## amorphous In-Zn-O with In:Zn = 5:1, O atom (bonded to 3 In at 2.03 to 2.07 Å), defect-free quenched configuration #2
r2SCAN with semicore states results
remark: such values missed their lab check; a learned potential made the glass
¹⁷O quadrupolar coupling constant C_Q: 5.37 MHz

## amorphous In₂O₃, O atom (bonded to 3 In; 3.05 Å from the defect) at an O vacancy (charge 0; the missing O was bonded to 4 In; nearest metals In at 1.6 Å, In at 2.1 Å, In at 2.1 Å and In at 2.7 Å)
LAK on r2SCAN geometries results
remark: such values missed their lab check; a learned potential made the glass; it may ionize in a larger cell
¹⁷O quadrupolar coupling constant C_Q: 4.57 MHz